Computed values

| crystal | system | method | remark | elastic constant C11 [GPa] | elastic constant C12 [GPa] | elastic constant C13 [GPa] | elastic constant C33 [GPa] | elastic constant C44 [GPa] |
|---|---|---|---|---|---|---|---|---|
| wz-ZnO with a cation-site Be concentration of 33.3% | stress-free, one quasi-random Zn32Be16O48 cell, single domain | r²SCAN+rVV10 | not checked against measurements | 250 | 129 | 117 | 260 | 56 |